Calculated properties

* MgZn5Se2Te4 (P3m1): r2SCAN meta-GGA density 5.168 g/cm³, mean distance to the nearest neighbour 2.562 Å, lattice constant a 4.251 Å, lattice constant c 20.93 Å, mean distance from the Mg site to its 4 nearest neighbours 2.638 Å
* Cs6OPo2 (P-3m1, No. 164): GGA-PBEsol hole mass (harmonic mean over directions) 0.937 m_e, shear modulus (Hill average) 7.01 GPa, Young's modulus (Hill average) 17.84 GPa, elastic constant C11 26.12 GPa, elastic constant C12 7.82 GPa
* Ge3Te4 (R-3m, No. 166): vdW-DF3-opt1 (remark: doubtful) density of states within about 0.2 eV of the Fermi level 0.535 states/eV per atom
* ScAlN2 (P4/mmm), +3.6% biaxial strain in the (001) plane: GGA-PBEsol energy relative to the unstrained cell 31.84 meV/atom, mean in-plane stress, positive in tension 13.24 GPa
* PdAuIn4 (P4/mmm, No. 123): HSE06 hybrid DFT volume 22.8 Å³ per atom
* Ca3Sn2PbS6 (C2/m, No. 12): SevenNet-0 (machine-learned potential) (remark: without LO-TO splitting) top optical phonon 222 cm⁻¹
* InGa3NAs3 (Pm, No. 6), under biaxial strain of +2% in the (010) plane: HSEsol density of states within about 0.2 eV of the Fermi level 0.024 states/eV per atom, energy relative to the unstrained cell 9.699 meV/atom, mean in-plane stress, positive in tension 3.753 GPa
* ordered Sn0.25Si0.75 (R3m, No. 160): M06-SX calculated band gap 0.50 eV